[r2SCAN] GaAlNAs in R3m: electronic DOS in a window of about ±0.4 eV centered on the Fermi energy = 0.125 states/eV per atom
[PBE] Ti4Co7Ge6 in Im-3m (remark: doubtful): electronic DOS in a window of about ±0.4 eV centered on the Fermi energy = 0.625 states/eV per atom
[vdW-DF] CdI2-type ferrous bromide, silver-for-iron substitution (Ag_Fe), 11.1% Ag doping (remark: doubtful): electronic DOS in a window of about ±0.4 eV centered on the Fermi energy = 0.767 states/eV per atom, degree of spin polarisation around EF = -96.65 %
[r2SCAN] BiRh2 in Fm-3m, substitutional Al impurity at the Bi site, 1-in-8 replacement: electronic DOS in a window of about ±0.4 eV centered on the Fermi energy = 0.614 states/eV per atom
[r2SCAN] ZrTaC2 in R-3m, neutral interstitial nitrogen atom (N_i), cell size N_atoms = 28: electronic DOS in a window of about ±0.4 eV centered on the Fermi energy = 0.252 states/eV per atom
[PBEsol] epsilon-Ag3Sn in Pmmn: electronic DOS in a window of about ±0.4 eV centered on the Fermi energy = 0.268 states/eV per atom
[r2SCAN] B1 niobium monocarbide, neutral niobium vacancy (V_Nb), cell size N_atoms = 32: electronic DOS in a window of about ±0.4 eV centered on the Fermi energy = 0.335 states/eV per atom
[LDA] C14 Laves phase NbFe2 in P63/mmc (remark: doubtful): electronic DOS in a window of about ±0.4 eV centered on the Fermi energy = 1.354 states/eV per atom, degree of spin polarisation around EF = 0.44 %, maximum local spin moment = 0.612 μB
[LDA] Hf2Ta3NbC6 in P2/m: electronic DOS in a window of about ±0.4 eV centered on the Fermi energy = 0.298 states/eV per atom
[r2SCAN+SOC] WPt2 in Immm: electronic DOS in a window of about ±0.4 eV centered on the Fermi energy = 0.495 states/eV per atom
[PBEsol] IrRh2Sn in I4/mmm, silver-for-iridium substitution (Ag_Ir), substituted fraction x = 1/8: electronic DOS in a window of about ±0.4 eV centered on the Fermi energy = 0.853 states/eV per atom
[LDA] NbW2Mo in P2/m, biaxially strained by +1% in the ordered crystal's own (001) plane: electronic DOS in a window of about ±0.4 eV centered on the Fermi energy = 0.459 states/eV per atom
[PBEsol] L10 NiFe in P4/mmm, copper-for-nickel substitution (Cu_Ni), 25% Cu doping: electronic DOS in a window of about ±0.4 eV centered on the Fermi energy = 0.820 states/eV per atom, degree of spin polarisation around EF = -37.99 %, total spin magnetic moment of the cell = 12.13 μB, maximum local spin moment = 2.549 μB
[PBEsol] Ge2SiC in P3m1, neutral germanium vacancy (V_Ge) (next to 1 C), cell size N_atoms = 32: electronic DOS in a window of about ±0.4 eV centered on the Fermi energy = 0.162 states/eV per atom
[PBEsol] TaMo3N4 in P-6m2, titanium-for-tantalum substitution (Ti_Ta), substituted fraction x = 1/4: electronic DOS in a window of about ±0.4 eV centered on the Fermi energy = 0.343 states/eV per atom
[optB88-vdW] D024 HfPt3 in P63/mmc: electronic DOS in a window of about ±0.4 eV centered on the Fermi energy = 0.201 states/eV per atom